First-principles data

| Crystal | Symmetry | System | Theory | Remark | Result |
|---|---|---|---|---|---|
| O-vacancy defect with NH added, near the a-HfO2/a-InGa3Zn2O8 heterointerface | - | 0.2 Å into the a-HfO2 from interface 1 | HSE06 | one site in one model; includes a wider rearrangement of the stack; a lower structure may be missing; the passivant doesn't stay bonded at the defect; not checked against measurements | passivation reaction energy (negative if exothermic) exchanging atoms with N2 molecules and H2 molecules (Fermi level at mid-gap of amorphous InGa3Zn2O8) -1.18 eV; passivation reaction energy (negative if exothermic) from NH3, releasing H2 (Fermi level at mid-gap of amorphous InGa3Zn2O8) -0.06 eV |
| amorphous Ga-Zn mixed oxide with a molar Ga-to-Zn ratio of 2:1 | - | O atom (neighbours Ga at 1.88 Å (which has 4 O), Ga at 1.89 Å (3 O), Ga at 1.92 Å (4 O); 3.13 Å from the defect) at an O vacancy (charge +1; the missing O was bonded to 3 Ga; nearest metals Ga at 1.8 Å, Ga at 1.8 Å, Ga at 2.6 Å, Ga at 3.5 Å and Ga at 3.5 Å) | r²SCAN | not checked against measurements; a learned potential made the glass; this form is never the stable one in HSE06 | isotropic ¹⁷O hyperfine coupling -58.2 MHz; principal ¹⁷O hyperfine value (smallest in size) -46.1 MHz; principal ¹⁷O hyperfine value (middle in size) -46.6 MHz; principal ¹⁷O hyperfine value (largest in size) -81.9 MHz |
| amorphous InGaZnO4 with a low mass density of 5.53 g cm⁻³ | - | O atom (of a hydroxyl; neighbours Ga at 1.95 Å (which has 4 O), Zn at 2.07 Å (5 O), Zn at 2.36 Å (5 O); H at 0.968 Å; 0.97 Å from the defect) at interstitial H (charge +1; as a hydroxyl; nearest metals Ga at 2.3 Å, Zn at 2.6 Å, Zn at 2.9 Å, Zn at 3.6 Å and Zn at 3.6 Å), broadening = 1 eV, energy calibrated to expt. ZnO peak | LAK with a full core hole on r2SCAN geometries | such values missed their lab check; a learned potential made the glass; includes a lasting rearrangement of the glass | onset of the O K-edge absorption (where the cross-section reaches 0.25 Mb) 533.22 eV; centroid of the O K-edge absorption (over 528 to 548 eV) 539.15 eV; peak energy of the O K-edge absorption (1st of 2 peaks) 535.5 eV; peak energy of the O K-edge absorption (2nd of 2 peaks) 545.1 eV |
| dissociation step *cyclo[C(CH2CH3)(SiH2)CHCHCHCH] → *C5H4Et + *SiH2 on IrSi(011) (Si-terminated, axes b < a < c) | - | - | rev-vdW-DF2 | - | C-Si distance in the transition state (breaking bond) 2.62 Å; magnitude of the transition state's imaginary frequency (rigid slab) 306 cm-1; net Bader charge on the adsorbate in the transition state -0.24 e; zero-point correction to the forward barrier -0.03 eV |
| [Ru(CH5N)(H2O)5]3+ in water | - | octahedral, doublet, ligand bound by 1 amine N; ligand, in any protonation state: methylamine | ωB97M-V/SMD//B3LYP-D4 with no outer waters | - | Wiberg bond order from Ru to the ligand's amine N 0.51; lowest Wiberg bond order from Ru to water 0.28; highest Wiberg bond order from Ru to water 0.40 |
| SiMe3(OH) adsorbed on bare NiSi(010), in the setting Pnma, whose b is the shortest axis | - | coverage 0.89 per nm², intact | r2SCAN+rVV10 | the thin slab distorts; the surface is metastable, as it has a lower form | shortest bond from adsorbate O to surface Si 1.81 Å; largest change in Si-O bond length on adsorption 0.086 Å; largest change in O-H bond length on adsorption 0.046 Å; largest change in Si-C bond length on adsorption -0.019 Å |
| reaction Ti(Cp)* → Ti* + (Cp)* on Al-terminated γ-TiAl(110) | - | - | rev-vdW-DF2 | this method missed its lab check | activation barrier from the adsorbed reactant 2.44 eV |
| SiHCl2 adsorbed on Si-terminated PtSi(011) (axes b < a < c) | - | - | r2SCAN+rVV10//rev-vdW-DF2 | the same calculation in rev-vdW-DF2 missed its lab check | formation energy (against HCl(g), SiH4(g) and H2(g)) -2.85 eV |
| SiC (polytype 3C, space group F-43m, dopant B, Si-site dopant occupancy 3.7%, concentration 1.8×10²¹ cm⁻³) | - | periodic dopants in the neutral charge state, lattice vectors of the r2SCAN-relaxed undoped host, spin-orbit effects omitted | TASK on r2SCAN geometries | not checked against measurements | Fermi level below the valence band edge 0.207 eV; Fermi level below the conduction band edge 2.159 eV |
| adsorbed tungsten cluster of 6 atoms on single-layer MoSe2 | - | not reacted with the substrate | r2SCAN+rVV10 | this method missed its lab check | energy of the heaped or upright form less the flat-lying form -3.02 eV |
| the reaction Al(CH3)3Cl* → Al(CH3)3* + Cl* on W(110) | - | - | r2SCAN+rVV10//rev-vdW-DF2 | the same calculation in rev-vdW-DF2 missed its lab check; a bond is so stretched that an adsorbate may be little more than its pieces; the barrier may be far too high, as the path may not begin at the reactant's lowest pose; further bonds break past the saddle | activation barrier from the adsorbed reactant 1.65 eV |
| amorphous Si3N4 with 4.3 F and 4.3 NH per nm² | - | reaction N-H* + RuO4 → N-RuO3(OH)*, 1.16 nm² cell | rev-vdW-DF2//r2SCAN+rVV10 | not checked against measurements; a structure isn't fully relaxed; its edge-sharing tetrahedra may be unusually reactive; one patch of a glass that a learned potential made; the slab has a lower form | reaction energy (from the separated reactants to the adsorbed products) 0.64 eV |
| alpha-quartz SiO2 | - | Sc-for-Si substitution (ScSi), charge +1, spin 1, about C1 symmetry, nucleus: O with 1 Si at 1.66 Å, with the most spin | HSE06 | a lower, rearranged state exists | net p spin on the atom (in its PAW sphere) 0.747 electrons |
| a-InGaZnO (In:Ga:Zn = 2:1:2) | - | In atom (bonded to 5 O; 3.81 Å from the defect) at an O vacancy (charge 0; the missing O was bonded to 3 In and 1 Ga; nearest metals Ga at 1.8 Å, In at 2.0 Å, In at 2.4 Å, In at 2.5 Å and Ga at 3.5 Å) | HSE06 on r2SCAN geometries | such values missed their lab check, which had only other elements; a learned potential made the glass | quadrupole coupling C_Q of ¹¹⁵In 238 MHz |
| bare Au(111) | - | ordered monolayer of the carboxylic acid C13H26O2 (R-COOH → RCOO* + ½ H2, R = dodecyl), 3.92 molecules per nm², 2 per cell | BEEF-vdW on rev-vdW-DF2 geometries | this kind of calculation missed its lab check; such changes were mostly too negative; without the herringbone reconstruction | change in work function on coating -0.55 eV |
| layer of F adatoms on the (211) surface of Rh | - | surface cell area 1.07 nm² | rev-vdW-DF2 | - | work function (0.9 per nm²) 5.49 eV; mean Bader charge per adsorbate (0.9 per nm²) -0.60 e; work function (3.7 per nm²) 6.44 eV; mean Bader charge per adsorbate (3.7 per nm²) -0.58 e; work function (5.6 per nm²) 6.74 eV; mean Bader charge per adsorbate (5.6 per nm²) -0.57 e |
| the gas-phase oxidative addition CoCp(CO) + NH3 → CoH(NH2)Cp(CO) | - | - | PW6B95-D3(BJ)//ωB97X-D3(BJ) | the same calculation in ωB97M-V missed its lab check on transition metals' reaction enthalpies | reaction enthalpy at 298 K 80.5 kJ/mol |
| HfAl | Cmcm, #63 | random substitution of aluminum by hafnium, 6.2 defects per 100 lattice sites, i.e. 12% of the Al sublattice | GGA-PBEsol | - | root-mean-square displacement of the atoms from their lattice sites 0.11 Å; largest principal strain against the perfect crystal at equal volume (in any cell, uncertain by up to 2 points) 2.1 % |
| NiAsSe | P213 | r2SCAN structure | PBEsol + Boltzmann transport with a constant relaxation time | the same calculation in r2SCAN missed its lab check on Hall coefficients for a constant mean free path; the mean Hall coefficient's sign depends on the scattering that is assumed | ordinary weak-field Hall coefficient at 295 K (negative if electron-like) -1.74 ×10⁻¹⁰ m³/C |
| amorphous Ga-Zn mixed oxide with a molar Ga-to-Zn ratio of 1:2 | - | O atom (bonded to 3 Zn; 3.28 Å from the defect) at interstitial H (charge -1; as H on metal; nearest metals Zn at 1.7 Å, Zn at 1.7 Å, Zn at 2.8 Å, Ga at 2.8 Å and Zn at 3.1 Å) | LAK on r2SCAN geometries | such values missed their lab check; a learned potential made the glass; usually not the lowest form at this charge | quadrupole coupling C_Q of ¹⁷O 3.49 MHz |
| diffusion of the Co vacancy in bulk CoSi2 | - | - | RPBE | the same calculation in r2SCAN missed its lab check | migration barrier 2.32 eV |
| non-crystalline Ga2O3 | - | Ga atom (neighbours O at 1.90, 1.92, 1.95, 1.99 and 2.01 Å; nearest metal Ga at 2.83 Å; 4.2 Å from the defect) at interstitial H (charge 0; as H on metal; nearest metals Ga at 1.8 Å, Ga at 2.2 Å, Ga at 2.6 Å, Ga at 2.8 Å and Ga at 3.4 Å) | LAK on r2SCAN geometries | a learned potential made the glass; this form is never the stable one in HSE06 | net s spin on the atom (in its PAW sphere) 0.001 electrons; net p spin on the atom (in its PAW sphere) 0.001 electrons; net d spin on the atom (in its PAW sphere) 0.001 electrons |
| Si(100)-(2×1), with one Cl on each dimer atom | - | reaction GeH4 → GeH3* + H* (opening one of the surface's Si-Si bonds), 1.18 nm² cell, gas at 10 Pa | transition-state theory on HSE06-D3(BJ)//r2SCAN+rVV10 | r2SCAN+rVV10 missed its lab check on sticking probabilities; an approximate top, which may be no true saddle | log10 of the rate constant of the reaction from the adsorbed state in s⁻¹ (250 °C) -8.4 |
| initially bare amorphous HfO2 slab with 2.5 O/nm² removed and 2 F added in place of each | - | 1.20 nm² surface cell | r2SCAN+rVV10 | a rebuilt layer, which a real surface needn't reach; from a provisional projection; one patch of a glass that a learned potential made | mean ICOHP of the intact back bonds to O before the modification (surface Hf bonded to 1 F of the added atoms) -4.60 eV; mean ICOHP of the intact back bonds to O after the modification (surface Hf bonded to 1 F of the added atoms) -4.56 eV |